Within r2SCAN meta-GGA, GdCs<sub>3</sub>Sb<sub>2</sub>O<sub>6</sub> [No. 164] is found to have an average volume per atom of 22.6 Å^3/atom.
TaP<sub>3</sub> [No. 44] was studied in r2SCAN meta-GGA, where its average volume per atom equals 16.0 Å^3/atom.
Ba3Zn2Ge3 [Cmcm] was studied in r2SCAN meta-GGA, where its average volume per atom equals 27.3 Å^3/atom.
BaTl<sub>2</sub>Te<sub>2</sub> [No. 166] was studied in r2SCAN+rVV10, where its average volume per atom equals 38.2 Å^3/atom.